{"formula": "ruthenium", "sg": "P6₃/mmc, No. 194", "case": "Ni substituting for Ru at the I1 intrinsic stacking fault on (0001)", "xc": "r2SCAN meta-GGA", "remark": "this method missed its lab check; the reference site may not be converged", "change in the fault energy per 1% of sites (estimated for a dilute random solution) [mJ/m²]": -8.4}
{"formula": "gold", "sg": "Fm3̄m, No. 225", "case": "Au-site Sc at the (111) ISF", "xc": "r2SCAN (VASP)", "remark": "this method missed its lab check", "change in the fault energy per 1% of sites (estimated for a dilute random solution) [mJ/m²]": 1.4}